| Crystal | Symmetry | Case | Method | Remark | E_f [eV] |
|---|---|---|---|---|---|
| LaNiRuGe2 | I-4m2 | neutral lanthanum-on-ruthenium antisite defect, 25-atom cell, chemical potentials of the pure elements | r2SCAN+rVV10 | - | 2.07 |
| YAgS2 | P3m1 | neutral yttrium-on-silver antisite defect, 36-atom cell, chemical potentials of the pure elements | HSE06 | doubtful: it includes the strain energy of another functional's geometry | -0.59 |
| Ga2SbBi | P-4m2 | neutral Bi vacancy, 32-atom cell, from the pure elements | SOGGA | doubtful | 1.78 |
| MgTiNi | P4/nmm | neutral magnesium vacancy, 24-atom cell, chemical potentials of the pure elements | PET-OMat-S (machine-learned potential) | - | 1.59 |